Simulation summary

monoclinic CeCs2PuSe4 (P2/m, #10) | r2SCAN+rVV10 | electron effective mass 39.00 electron masses
Na2Pb(SeO4)2 (R-3m) | r²SCAN | electron effective mass 0.62 electron masses
orthorhombic potassium tetrabromoaluminate (KAlBr4) (Pnna, #52) | r2SCAN+rVV10 | electron effective mass 0.40 electron masses
monoclinic C20H12N6O2 (P21/c, #14) | r2SCAN+rVV10 | electron effective mass 4.10 electron masses
triclinic C28H22Cl2N2 (P-1, #2) | r2SCAN+rVV10 | electron effective mass 4.30 electron masses
monoclinic Ba2GaO5Y (P21/c, #14) | r²SCAN | electron effective mass 0.52 electron masses
monoclinic BaCoN3 (C2/m, #12) | r²SCAN | electron effective mass 4.70 electron masses
monoclinic CaCl3Cu (C2/c, #15) | r2SCAN+rVV10 | electron effective mass 0.65 electron masses
monoclinic AsHK (C2/m, #12) | r²SCAN | electron effective mass 0.44 electron masses
RbCoBr2F (P21/m) | r2SCAN+U+rVV10 | electron effective mass 22.00 electron masses
C6H10NNaO9S (P-1) | r2SCAN+rVV10 | electron effective mass 27.00 electron masses
C-type chromium metaphosphate | r2SCAN+U | electron effective mass 36.00 electron masses
orthorhombic BiO9SmW2 (Pnma, #62) | r²SCAN | electron effective mass 1.50 electron masses
monoclinic CH7CuN9 (C2/c, #15) | r2SCAN+rVV10 | electron effective mass 27.00 electron masses
monoclinic Mg3O14Si4V2 (C2/c, #15) | r2SCAN+U | electron effective mass 34.00 electron masses
monoclinic BiSeTe (C2/m, #12) | r2SCAN+rVV10 | electron effective mass 0.21 electron masses
HfSn(BO3)2 (R-3) | r²SCAN | electron effective mass 1.10 electron masses
monoclinic AcCs3Se6Sm2 (C2/m, #12) | r2SCAN+rVV10 | electron effective mass 0.51 electron masses
trigonal AsO6RhSr (P312, #149) | r²SCAN | electron effective mass 14.00 electron masses
trigonal Ba3Hf2NpO9 (P-3m1, #164) | r²SCAN | electron effective mass 41.00 electron masses
orthorhombic Cl2O11Te6 (Cmcm, #63) | r2SCAN+rVV10 | electron effective mass 1.60 electron masses
tetragonal F8HfLi2Pb (I-4, #82) | r²SCAN | electron effective mass 3.40 electron masses
CsTl2PBr6 (R3m) | r2SCAN+rVV10 | electron effective mass 0.61 electron masses
Nd2NCl3 (Pbcn) | r²SCAN | electron effective mass 0.98 electron masses
orthorhombic S4Sb2Sr (Cmcm, #63) | r2SCAN+rVV10 | electron effective mass 0.25 electron masses
monoclinic GePdS2Se (C2/m, #12) | r2SCAN+rVV10 | electron effective mass 0.46 electron masses
rhombohedral O6SbSr2Y (R-3, #148) | r²SCAN | electron effective mass 0.44 electron masses
tetragonal Cu2MnS4Si (I-42m, #121) | r²SCAN | electron effective mass 5.30 electron masses
monoclinic MgO12P4V (C2/c, #15) | r2SCAN+U | electron effective mass 0.53 electron masses
triclinic C18H30Ag6N4O18S2 (P-1, #2) | r2SCAN+rVV10 | electron effective mass 7.80 electron masses
triclinic C14H11LiO4 (P-1, #2) | r2SCAN+rVV10 | electron effective mass 2.30 electron masses
tetragonal CoCrFeO4 (P4122, #91) | r2SCAN+U | electron effective mass 7.50 electron masses